Computed values

Crystal, Space group, Method, Result, experimental value
Ti7TaN8, Fm-3m, DFT (PBEsol), ρ 6.90 g/cm^3; decomposition energy (negative if stable) 20 meV/atom; DOS(EF) 0.39 per eV per atom, -
monoclinic Y2O3, C2/m, r2SCAN+rVV10, ρ 5.50 g/cm^3; decomposition energy (negative if stable) 22 meV/atom; cohesive energy Ec 7.35 eV atom⁻¹, "density = 5.43 g/cm³ (monoclinic); Y2O3 (cubic, Ia-3): cohesive energy = 7.27 eV per atom (atomization enthalpy at 298 K, thermochemical cycle)"
Y2Rh12Si7, P-3, r2SCAN meta-GGA, ρ 8.62 g/cm^3; decomposition energy (negative if stable) -32 meV/atom; cohesive energy Ec 6.07 eV atom⁻¹; DOS(EF) 0.29 per eV per atom, -
Cu2MgSnTe4, I-42m, r2SCAN+rVV10, ρ 5.49 g/cm^3; decomposition energy (negative if stable) 28 meV/atom; cohesive energy Ec 3.30 eV atom⁻¹, -
1T-TaSe2, P-3m1, r2SCAN+rVV10, ρ 8.46 g/cm^3; decomposition energy (negative if stable) 32 meV/atom; cohesive energy Ec 5.45 eV atom⁻¹; DOS(EF) 0.53 per eV per atom, density = 8.569 g/cm³ (1T)
Y3AlSe6, Cmc2_1, r2SCAN meta-GGA, ρ 4.88 g/cm^3; decomposition energy (negative if stable) 12 meV/atom; cohesive energy Ec 5.00 eV atom⁻¹, -
CuIn2AsSe2, I-4m2, r2SCAN+rVV10, ρ 5.71 g/cm^3; decomposition energy (negative if stable) 9 meV/atom; cohesive energy Ec 3.45 eV atom⁻¹, -
La8InGa7O24, P-1, HSE06 hybrid DFT, ρ 7.20 g/cm^3; decomposition energy (negative if stable) 36 meV/atom, -
Ti3Ir3Al2, R3m, r2SCAN meta-GGA, ρ 11.03 g/cm^3; decomposition energy (negative if stable) 19 meV/atom; cohesive energy Ec 6.29 eV atom⁻¹, -
Pb5TeS4, R-3m, r2SCAN+rVV10, ρ 7.74 g/cm^3; decomposition energy (negative if stable) 14 meV/atom; cohesive energy Ec 3.63 eV atom⁻¹, -
Ni8MnRh15O32, P1, HSE06 hybrid DFT, ρ 7.05 g/cm^3; decomposition energy (negative if stable) 4 meV/atom, -
NiP4O11, P-1, r2SCAN+U, ρ 3.04 g/cm^3; decomposition energy (negative if stable) 6 meV/atom, -
RbKTeO3, P-3, r2SCAN meta-GGA, ρ 3.91 g/cm^3; decomposition energy (negative if stable) -5 meV/atom; cohesive energy Ec 3.69 eV atom⁻¹, -
Ca4Zr4Ge7SiO28, P1, r2SCAN meta-GGA, ρ 4.28 g/cm^3; decomposition energy (negative if stable) 6 meV/atom; cohesive energy Ec 6.00 eV atom⁻¹, -
KInMo6S6, P-6, r2SCAN meta-GGA, ρ 5.17 g/cm^3; decomposition energy (negative if stable) 14 meV/atom; cohesive energy Ec 4.69 eV atom⁻¹; DOS(EF) 0.01 per eV per atom, -
Ag2TeO3, P2_1/c, r2SCAN meta-GGA, ρ 7.09 g/cm^3; decomposition energy (negative if stable) 32 meV/atom; cohesive energy Ec 3.39 eV atom⁻¹, -
Na2NiH4, I4/mmm, r2SCAN meta-GGA, ρ 2.17 g/cm^3; decomposition energy (negative if stable) 20 meV/atom; cohesive energy Ec 2.54 eV atom⁻¹, -
Sr7Pb3N2, I4/mmm, r2SCAN meta-GGA, ρ 5.55 g/cm^3; decomposition energy (negative if stable) 99 meV/atom; cohesive energy Ec 3.24 eV atom⁻¹; DOS(EF) 0.44 per eV per atom, -
Sc5HfN6, C2/m, r2SCAN meta-GGA, ρ 5.93 g/cm^3; decomposition energy (negative if stable) -12 meV/atom; cohesive energy Ec 6.80 eV atom⁻¹; DOS(EF) 0.13 per eV per atom, -
In3Se4, R-3m, vdW-DF3-opt2, ρ 6.19 g/cm^3; decomposition energy (negative if stable) -15 meV/atom; DOS(EF) 0.16 per eV per atom, -
Mo3S4, R-3, r2SCAN meta-GGA, ρ 5.11 g/cm^3; decomposition energy (negative if stable) 51 meV/atom; cohesive energy Ec 4.89 eV atom⁻¹; DOS(EF) 0.58 per eV per atom, density = 5.2 g/cm³ (X-ray density from lattice parameters)
Mg2CdZn2Te5, C2, r2SCAN+rVV10, ρ 4.92 g/cm^3; decomposition energy (negative if stable) 12 meV/atom; cohesive energy Ec 2.80 eV atom⁻¹, -
CaC2, I4/mmm, r2SCAN+rVV10, ρ 2.26 g/cm^3; decomposition energy (negative if stable) 109 meV/atom; cohesive energy Ec 6.02 eV atom⁻¹, density = 2.2 g/cm³ (tetragonal)
Pr5UN6, C2/m, r2SCAN+rVV10, ρ 8.46 g/cm^3; decomposition energy (negative if stable) -22 meV/atom; DOS(EF) 0.29 per eV per atom, -
KPt2In3, C2/m, r2SCAN meta-GGA, ρ 9.10 g/cm^3; decomposition energy (negative if stable) 75 meV/atom; cohesive energy Ec 3.69 eV atom⁻¹; DOS(EF) 0.43 per eV per atom, -
Ti3Cd3O, Fd-3m, r2SCAN+rVV10, ρ 7.38 g/cm^3; decomposition energy (negative if stable) 177 meV/atom; cohesive energy Ec 3.80 eV atom⁻¹; DOS(EF) 0.72 per eV per atom, -
monoclinic NaMnO2, -, r2SCAN+U, ρ 4.23 g/cm^3; decomposition energy (negative if stable) -62 meV/atom, "NaMnO2 (β, Pmmn): density = 4.2 g/cm³"
HfCuGe, P-62m, r2SCAN meta-GGA, ρ 11.01 g/cm^3; decomposition energy (negative if stable) 89 meV/atom; cohesive energy Ec 5.17 eV atom⁻¹; DOS(EF) 0.60 per eV per atom, -
Ag16Hg7AuGe8O32, P1, r2SCAN meta-GGA, ρ 7.76 g/cm^3; decomposition energy (negative if stable) 69 meV/atom; cohesive energy Ec 3.50 eV atom⁻¹, -
SnW12Mo11O48, Cmmm, r2SCAN+U, ρ 8.12 g/cm^3; decomposition energy (negative if stable) 2 meV/atom, -
MgGa2S4, Imma, r2SCAN meta-GGA, ρ 3.63 g/cm^3; decomposition energy (negative if stable) 93 meV/atom; cohesive energy Ec 3.72 eV atom⁻¹, -
TiV5C3, C2/m, r2SCAN meta-GGA, ρ 5.51 g/cm^3; decomposition energy (negative if stable) 66 meV/atom; cohesive energy Ec 6.20 eV atom⁻¹; DOS(EF) 0.56 per eV per atom, -